DFT results

Formula  Space group  Functional  Calculated Eg [eV]  expt.
Cl₂Pb  #225  HSE  4.36  Cl2Pb (orthorhombic, Pnma): band gap 4.86 eV (5 K, from n=1 and n=2 excitons, assumed hydrogenic, exciton series)